PET-OMAD-S (machine-learned potential) gives RbLi2YCl6 (space group R-3) (+1.8% shear strain between [0001] and [1-100]) a frequency of the lowest Γ-point optical mode (negative values denote imaginary frequencies) of 43.92 1/cm.
r²SCAN+rVV10 predicts that TaMnS4 (space group P2/m) has a V/N of 20.0 Å^3/atom.
DFT-r2SCAN gives PtAg2Zn3 (space group P4/mmm) a frequency of the lowest Γ-point optical mode (negative values denote imaginary frequencies) of 57.26 1/cm.
DFT-r2SCAN gives TaTiCo6 (space group P4/mmm) a resistivity ρ at 300 K of 12.1 μΩ-cm.
DFT-r2SCAN gives LaScIn2O6 (space group R-3) a formation enthalpy of -2.73 eV atom⁻¹.
DFT-PBEsol gives GaAl3AsBi3 (space group P3m1) an average DOS within approximately ±0.2 eV of the Fermi level of 0.078 states/eV per atom, a Voigt–Reuss–Hill shear modulus of 22.77 GPa, a VRH Young's modulus of 58.77 GPa, an elastic stiffness coefficient c11 of 77.79 GPa, an elastic stiffness coefficient c12 of 34.88 GPa and an elastic stiffness coefficient c13 of 24.03 GPa.
DFT-r2SCAN gives Cu2ZnI4 (space group P-42m) a V/N of 31.2 Å^3/atom.
evGW0@PBEsol gives BaScSiF (space group P4/nmm) (+0.75% biaxial strain in the (100) plane) a calculated energy gap of 1.77 eV.
DFT-PBEsol predicts that ZrNi2Sb (space group P6_3/mmc) has a V/N of 15.5 Å^3/atom.
MS0 gives Cs3TeO3F3 (space group R3) a formation enthalpy of -2.08 eV atom⁻¹.
PET-OMat-S (machine-learned potential) predicts that Ti3AuZn2 (space group P4mm) has a V/N of 16.3 Å^3/atom.
DFT-r2SCAN gives LuGa4AlP6 (space group P3m1) a hole effective mass mh* harmonically averaged over directions of 0.339 m_0.
r²SCAN+rVV10 gives CoPtF6 (space group R-3) (+0.8% biaxial strain in the (10-10) plane) a net magnetic moment μ of 0.38 Bohr magnetons per atom.
DFT-r2SCAN predicts that Mo2IrSi3 (space group P4/mmm) (+3% biaxial strain in the (110) plane, other dimensions held) has an average DOS within approximately ±0.2 eV of the Fermi level of 0.648 states/eV per atom, a strain energy of 37.53 meV per atom and a mean in-plane stress σ∥ (positive = tensile) of 13.56 GPa.
PET-OMat-S (machine-learned potential) predicts that Zr2Pt2SnSi (space group R3m) (remark: without LO-TO splitting) has a highest optical phonon frequency at Γ of 275 1/cm.
BEEF-vdW gives Zr4SSe7 (space group P3m1) a formation enthalpy of -1.38 eV atom⁻¹.
DFT-HSE06 gives SrMgS2O8 (space group R-3) (+3% biaxial strain in the (0001) plane) a perpendicular strain ε⊥ along the (0001) normal of -2.571 %.
HSE12 predicts that La2NiAs2 (space group I4/mmm) has an average DOS within approximately ±0.2 eV of the Fermi level of 0.104 states/eV per atom.
DFT-r2SCAN gives FrNa2AsO4 (space group I-42m) a V/N of 17.3 Å^3/atom.
MACE-MPA-0 (machine-learned potential) gives NbV4W (space group F-43m) a V/N of 14.8 Å^3/atom.
WC predicts that CsSbCl6 (space group R-3) (-2.4% biaxial strain in the (0001) plane) has a calculated energy gap of 2.00 eV.
DFT-PBEsol predicts that Zn5Si (space group P-62m) has a formation enthalpy of 0.14 eV atom⁻¹.
DFT-r2SCAN gives InCrO2 (space group R-3m) a V/N of 12.7 Å^3/atom.
DFT (LDA) gives NaCaLaBr6 (space group P3) a calculated energy gap of 3.11 eV.